First-principles data

transition-state theory on optB88-vdW//r2SCAN+rVV10 (no better than guessing on published processes) gives the initial uptake of bis(ethylcyclopentadienyl)ruthenium after the inhibitor trimethoxy(propyl)silane (100 Pa; a layer with a one-molecule gap in each cell wherever it stays) on amorphous WO3 with 4.1 OH per nm² (a model of tungsten's native oxide) versus methylated amorphous SiO2 (a model of SiOCH), with 2.8 Si-CH3 and 1.4 OH per nm² (at 10 Pa precursor) (remark: r2SCAN+rVV10 missed its lab check on sticking probabilities; first steps on ideal surfaces, not a film's selectivity; one patch of a glass that a learned potential made; the limits are for a further step that takes 1 s or no time; the slab may have a lower form; this approach missed its lab check on selectivity; uptake on SiOCH may be too high; uptake on oxidised W is rough) a lower-bound estimate of the decadic logarithm of the uptake-rate ratio of oxidised W to SiOCH at 150 °C of 6.7 and an upper limit of log10 of the uptake rate on oxidised W over that on SiOCH at 150 °C of 18.1.